Simulation summary

- 4H-SiC (P63mc), Hf on Si's site, 4H polytype, quasi-cubic (k) Si site, neutral: PBEsol (partly with r²SCAN force constants) + T-matrix (remark: not checked against measurements; from a small supercell, whose images affect the defect strongly) lowest resonance frequency in phonon scattering from the phase shifts, including broad resonances 3.1 THz